First-principles data

formula  space group  method  result
intermetallic AgLa3Y2  P4/mmm  LDA  DOS within ~0.2 eV of EF 1.500 states/eV per atom
Cd2ZnS3 (cadmium zinc sulfide)  P3m1  Stillinger-Weber (force field)  average volume per atom 23.0 A^3/atom
Sr2CoO3 (strontium cobalt oxide)  Immm  CHGNet 0.3.0 (machine-learned potential)  bulk elastic modulus 68 GPa
CaLaSbTe  R3m  LDA  softest optical mode frequency at q = 0 (negative if unstable) 95.35 cm^-1
Ti6NbMoC4  R3m  SOGGA  DOS within ~0.4 eV of EF 0.719 states/eV per atom
Ag2FeInO4 (silver iron indium oxide)  C2/m  MACE-MPA-0 (machine-learned potential)  average volume per atom 14.2 A^3/atom
CaMnS2O8  C2/m  PBEsol  calculated E_gap 2.13 eV
PrAuPb  P63mc  HSE06  calculated E_gap 0.00 eV